First-principles data

- clean Ru(0001) surface, reaction [C5H14NSi]* + Hf(MeCp)2Me(OMe) → Me* + [C5H14NSi]Hf(MeCp)2(OMe)* (Hf(MeCp)2Me(OMe) = methoxo(methyl)bis(methylcyclopentadienyl)hafnium) at a full inhibitor layer of (dimethylamino)trimethylsilane (bound by SiMe3(NMe2) → SiC5H14N* + ½ H2; 1.9 per nm²), 1.57 nm² cell, gas at 10 Pa: transition-state theory on r²SCAN+rVV10 (remark: not checked against measurements; from a constrained structure, not a true saddle; with estimated vibrations) log10 of the frequency factor for reaction of the adsorbed molecule in s⁻¹ at 250 °C 10.5, log10 of the surface reaction rate constant relative to the adsorbed state, k in s⁻¹, T = 250 °C -12.1